Computed values

r2SCAN meta-GGA predicts that C on Si's site in alpha-quartz SiO2 (P3221) (charge 0) (remark: such values missed their lab check) has an initial-state contribution to the O 1s XPS binding-energy shift from the pristine crystal, averaged over 4 atoms 1.4 Å from the defect centre of 0.52 eV, an initial-state O 1s core-level binding energy shift relative to the pristine crystal, averaged over 2 atoms at 3.4 Å from the defect center (lower value of 2 inequivalent site types at that distance) of 0.07 eV, an O 1s BE shift vs. defect-free bulk in the initial-state approximation (single atom 3.4 Å from the defect centre, higher-valued of 2 environments at this distance) of 0.10 eV, an initial-state O 1s core-level shift ΔE_B with respect to the perfect crystal for the atom at 3.5 Å from the defect centre of 0.01 eV, an initial-state O 1s core-level binding energy shift relative to the pristine crystal, averaged over 2 atoms at 3.7 Å from the defect center (lower value of 2 inequivalent site types at that distance) of -0.10 eV and an O 1s BE shift vs. defect-free bulk in the initial-state approximation (single atom 3.7 Å from the defect centre, higher-valued of 2 environments at this distance) of 0.02 eV. r2SCAN meta-GGA predicts that Ta_Al in α-Al2O3 (R-3c, rhombohedral) (in the q = +2 charge state) (remark: such values missed their lab check) has an initial-state contribution to the O 1s XPS binding-energy shift from the pristine crystal, averaged over 3 atoms 1.9 Å from the defect centre of 2.06 eV, an initial-state contribution to the O 1s XPS binding-energy shift from the pristine crystal, averaged over 3 atoms 2.0 Å from the defect centre of 1.66 eV and an initial-state contribution to the O 1s XPS binding-energy shift from the pristine crystal, averaged over 3 atoms 3.2 Å from the defect centre of 0.87 eV.